{"compound": "a Si dangling bond (backed by two Si and one O) near the interface of Al2O3 on Si(001)", "system": "0.6 Å into the Si from interface 1, the upper (001) face of Si against Al2O3, total charge 0, reaction: Si• + H2S → Si-SH + H", "method": "HISS", "remark": "one path at one site in one model; the bonds that change differ from those named; the released atom ends up bonded, not free; only one step of a longer route, starting from an intermediate; not checked against measurements", "apparent activation energy relative to the separated neutral dangling bond and gas-phase H₂S [eV]": 1.33, "final-state energy relative to the isolated neutral dangling bond and gas-phase H₂S [eV]": 0.98}
{"compound": "Si dangling bond (three C back-bonds) near the nitrided SiO₂/4H-SiC(0001) and (000-1) interfaces", "system": "0.7 Å into the 4H-SiC from interface 1, the Si face, (0001), of 4H-SiC against nitrided SiO2, total charge 0, reaction: Si• + H2S → Si-SH + H", "method": "r2SCAN+rVV10", "remark": "one path at one site in one model; the bonds that change differ from those named; a doubtful saddle; no saddle lies above both ends; not checked against measurements", "apparent activation energy relative to the separated neutral dangling bond and gas-phase H₂S [eV]": 0.41}
{"compound": "O₂Si-back-bonded Si dangling bond near the SiO₂/Si(110) interface", "system": "1.4 Å into the amorphous SiO2 from interface 1, total charge 0, reaction: among the atoms of Si• + H2S, a step that breaks S-H and forms Si-H", "method": "LC-ωPBE", "remark": "one path at one site in one model; a more direct path may be much lower; not checked against measurements", "apparent activation energy relative to the separated neutral dangling bond and gas-phase H₂S [eV]": 1.06}